| crystal | system | functional | remark | result |
|---|---|---|---|---|
| a-InGaZnO$_{4}$ obtained at a quenching rate of 3 K ps⁻¹ | In atom (bonded to 5 O; to 6 O without the defect; 2.53 Å from the defect) at an O vacancy (charge 0; the missing O was bonded to 1 In, 1 Ga and 2 Zn; nearest metals Ga at 1.6 Å, Zn at 1.9 Å, Zn at 2.5 Å, In at 2.5 Å and Ga at 3.5 Å) | r2SCAN | such values missed their lab check, which had only other elements; a learned potential made the glass | quadrupole coupling C_Q of ¹¹⁵In -440 MHz; field-gradient asymmetry η 0.68 |
| amorphous In-Ga-Zn oxide (In:Ga:Zn = 10:1:1) | In atom (bonded to 5 O; to 6 O without the defect; 2.59 Å from the defect) at interstitial H (charge +1; as a hydroxyl; nearest metals In at 2.6 Å, In at 2.6 Å, In at 3.0 Å, In at 3.1 Å and In at 3.2 Å) | LAK on r²SCAN geometries | such values missed their lab check, which had only other elements; a learned potential made the glass; includes a lasting rearrangement of the glass | quadrupole coupling C_Q of ¹¹⁵In -258 MHz |
| amorphous indium gallium oxide with an atomic In:Ga ratio of 3:1 | In atom (bonded to 5 O and 1 H; to 6 O without the defect; 1.98 Å from the defect) at an O vacancy holding two H (charge 0; as two H on metals; the missing O was bonded to 1 In and 2 Ga; nearest metals Ga at 1.8 Å, In at 2.2 Å, Ga at 2.5 Å, Ga at 2.9 Å and Ga at 3.5 Å) | LAK on r²SCAN geometries | such values missed their lab check, which had only other elements; a learned potential made the glass | quadrupole coupling C_Q of ¹¹⁵In 113 MHz |
| amorphous In-Ga-Zn-O (In:Ga:Zn = 4:2:3) | In atom (bonded to 4 O; 3.34 Å from the defect) at an O vacancy (charge +2; the missing O was bonded to 2 In and 2 Zn; nearest metals Zn at 2.3 Å, In at 2.5 Å, Zn at 2.6 Å, In at 3.1 Å and In at 3.3 Å) | LAK on r²SCAN geometries | such values missed their lab check, which had only other elements; a learned potential made the glass | quadrupole coupling C_Q of ¹¹⁵In -333 MHz |
| a-In$_{2}$O$_{3}$ | In atom (bonded to 6 O; 3.25 Å from the defect) at interstitial H (charge +1; as a hydroxyl; nearest metals In at 2.6 Å, In at 2.6 Å, In at 2.9 Å, In at 3.0 Å and In at 3.2 Å) | r2SCAN | such values missed their lab check, which had only other elements; a learned potential made the glass | quadrupole coupling C_Q of ¹¹⁵In 258 MHz; field-gradient asymmetry η 0.83 |
| amorphous indium gallium oxide with an atomic In:Ga ratio of 1:5 | In atom (bonded to 6 O; 3.26 Å from the defect) at interstitial H (charge -1; as H on metal; nearest metals Ga at 1.7 Å, Ga at 1.8 Å, Ga at 2.3 Å, Ga at 2.8 Å and In at 3.3 Å) | r2SCAN | such values missed their lab check, which had only other elements; a learned potential made the glass; usually not the lowest form at this charge | quadrupole coupling C_Q of ¹¹⁵In -243 MHz; field-gradient asymmetry η 0.23 |
| amorphous In-Ga-Zn-O (In:Ga:Zn = 3:1:1) | In atom (bonded to 5 O at 2.09 to 2.25 Å), defect-free, quenched sample 3 | LAK on r²SCAN geometries | such values missed their lab check, which had only other elements; a learned potential made the glass | quadrupole coupling C_Q of ¹¹⁵In -189 MHz |
| amorphous In-Zn oxide (In:Zn = 2:1) | In atom (bonded to 6 O at 2.09 to 2.57 Å), defect-free, quenched sample 2 | r²SCAN with semicore states | such values missed their lab check, which had only other elements; a learned potential made the glass | quadrupole coupling C_Q of ¹¹⁵In -193 MHz |
| amorphous indium zinc oxide with an atomic In:Zn ratio of 5:1 | In atom (neighbours O at 2.10, 2.16, 2.18, 2.25 and 2.61 Å; H at 1.91 Å; nearest metal In at 3.11 Å; 1.91 Å from the defect) at an O vacancy holding one H (charge +1; as H on metal; the missing O was bonded to 3 In; nearest metals In at 2.1 Å, In at 2.3 Å, In at 2.5 Å, In at 3.1 Å and In at 3.2 Å) | LAK on r²SCAN geometries | such values missed their lab check, which had only other elements; a learned potential made the glass | quadrupole coupling C_Q of ¹¹⁵In -197 MHz; field-gradient asymmetry η 0.30 |
| amorphous indium gallium oxide with an atomic In:Ga ratio of 2:1 | In atom (bonded to 6 O; 3.34 Å from the defect) at interstitial H (charge -1; as a hydroxyl; nearest metals Ga at 2.4 Å, In at 2.6 Å, In at 2.6 Å, Ga at 2.8 Å and In at 2.9 Å) | r2SCAN | such values missed their lab check, which had only other elements; a learned potential made the glass; metals trap two of the electrons, and in HSE06 such forms are almost never as stable as charge +1 | quadrupole coupling C_Q of ¹¹⁵In 185 MHz; field-gradient asymmetry η 0.77 |
| amorphous In-Ga-Zn-O (In:Ga:Zn = 2:1:1) | In atom (bonded to 5 O; to 6 O without the defect; 2.46 Å from the defect) at an O vacancy holding one H (charge -1; as H on metal; the missing O was bonded to 2 In and 2 Zn; nearest metals Zn at 1.5 Å, Zn at 2.1 Å, In at 2.5 Å, In at 2.5 Å and In at 2.9 Å) | HSE06 on r²SCAN geometries | such values missed their lab check, which had only other elements; a learned potential made the glass; it may ionize in a larger cell; metals trap two of the electrons, and in HSE06 such forms are almost never as stable as charge +1; includes a lasting rearrangement of the glass | quadrupole coupling C_Q of ¹¹⁵In 246 MHz |
| amorphous indium zinc oxide with an atomic In:Zn ratio of 1:3 | In atom (bonded to 5 O at 2.08 to 2.33 Å), defect-free, quenched sample 3 | HSE06 on r²SCAN geometries | such values missed their lab check, which had only other elements; a learned potential made the glass | quadrupole coupling C_Q of ¹¹⁵In -288 MHz |
| amorphous In-Ga-Zn-O (In:Ga:Zn = 2:2:1) | In atom (bonded to 6 O at 2.09 to 2.40 Å), defect-free, quenched sample 4 | r2SCAN | such values missed their lab check, which had only other elements; a learned potential made the glass | quadrupole coupling C_Q of ¹¹⁵In 349 MHz; field-gradient asymmetry η 0.03 |
| amorphous In-Ga-Zn-O (In:Ga:Zn = 1:3:2) | In atom (bonded to 6 O; to 5 O without the defect; 2.92 Å from the defect) at interstitial H (charge +1; as a hydroxyl; nearest metals Ga at 2.3 Å, Zn at 2.7 Å, In at 2.7 Å, Ga at 2.9 Å and In at 2.9 Å) | HSE06 on r²SCAN geometries | such values missed their lab check, which had only other elements; a learned potential made the glass | quadrupole coupling C_Q of ¹¹⁵In 277 MHz |
| amorphous In-Ga-Zn-O (In:Ga:Zn = 2:3:1) | In atom (bonded to 5 O and 1 H; to 6 O without the defect; 1.92 Å from the defect) at an O vacancy holding two H (charge +2; as one H on metal and a hydroxyl; the missing O was bonded to 2 In, 1 Ga and 1 Zn; nearest metals Ga at 1.8 Å, In at 2.2 Å, Zn at 2.5 Å, In at 2.5 Å and In at 3.6 Å) | LAK on r²SCAN geometries | such values missed their lab check, which had only other elements; a learned potential made the glass; the sign means little, as η is near 1 | quadrupole coupling C_Q of ¹¹⁵In 168 MHz |
| amorphous indium zinc oxide with an atomic In:Zn ratio of 1:2 | In atom (bonded to 6 O; 2.71 Å from the defect) at an O vacancy holding two H (charge +2; as one H on metal and a hydroxyl; the missing O was bonded to 2 In and 2 Zn; nearest metals Zn at 1.9 Å, In at 2.0 Å, In at 2.3 Å, Zn at 3.0 Å and Zn at 3.5 Å) | r2SCAN | such values missed their lab check, which had only other elements; a learned potential made the glass | quadrupole coupling C_Q of ¹¹⁵In 91 MHz; field-gradient asymmetry η 0.51 |